DFT results

wurtzite GaN in P6_3mc, native nitrogen interstitial neighboring a scandium substitutional on gallium, charge +1, spin 1, about Cs symmetry, nucleus: Ga with 4 N at 1.90 to 1.98 Å, 2.71 Å from the atom with the most spin, mean of 2 alike by PBEsol on HSE06 geometries (remark: the isotropic part lacks core polarization) → isotropic hf interaction constant a of ⁶⁹Ga 67.3 MHz, ⁶⁹Ga anisotropic hyperfine parameter b (A∥ = a + 2b) 12.3 MHz